compound & system & theory & remark & log10(r$_{net}$ / s⁻¹) per site at 150 °C, competing reactions neglected & log10(r$_{net}$ / s⁻¹) per site at 250 °C, competing reactions neglected & log10(r$_{net}$ / s⁻¹) per site at 350 °C, competing reactions neglected \\
\hline
amorphous SiO$_{2}$ with 4.1 OH/nm² & reaction O-H* + Ru(tmm)(CO)3 → O-Ru(CO)3(tmm·H)* (Ru(tmm)(CO)3 = tricarbonyl(trimethylenemethane)ruthenium) at a full inhibitor layer of tris(dimethylamino)(methyl)silane (bound by SiMe(NMe2)3 + H* → SiC5H15N2* + C2H7N; 1.4 per nm²), 10 Pa gas pressure, 1.45 nm² cell & transition-state theory on r2SCAN+rVV10 & not checked against measurements; from a constrained structure, not a true saddle; one patch of a glass that a learned potential made; the product can fall back, so it assumes a further step that takes 1 s; the slab has a lower form; with estimated vibrations & -12.6 & -12.9 & -13.1 \\